crystal	symmetry	system	method	remark	result
HfOsSi	Ima2	r2SCAN structure, axes c < a < b	HSE06 + Boltzmann transport with a constant relaxation time	the same calculation in r2SCAN missed its lab check on Hall coefficients for a constant mean free path; so anisotropic that a polycrystal's value can lie far from the mean	ordinary Hall coefficient R0 at 295 K in a weak field parallel to a (negative for electron-like carriers) 1.71 ×10⁻¹⁰ m³/C; weak-field ordinary Hall coefficient at 295 K with the magnetic field along the b axis 10.7 ×10⁻¹⁰ m³/C; normal Hall coefficient at 295 K in a weak magnetic field parallel to c (negative for n-type conduction) -1.53 ×10⁻¹⁰ m³/C; ordinary Hall coefficient R0 in the weak-field limit at 295 K, averaged over directions (negative for electron-like carriers) 3.62 ×10⁻¹⁰ m³/C
Zr5Sn3Si	P6_3/mcm, #193	r2SCAN structure	r²SCAN with spin–orbit coupling + Boltzmann transport with a constant mean free path	the same calculation in r2SCAN missed its lab check; so anisotropic that a polycrystal's value can lie far from the mean	ordinary Hall coefficient R0 at 295 K in a weak field parallel to a (negative for electron-like carriers) -1.41 ×10⁻¹⁰ m³/C; normal Hall coefficient at 295 K in a weak magnetic field parallel to c (negative for n-type conduction) -2.12 ×10⁻¹⁰ m³/C; ordinary Hall coefficient R0 in the weak-field limit at 295 K, averaged over directions (negative for electron-like carriers) -1.65 ×10⁻¹⁰ m³/C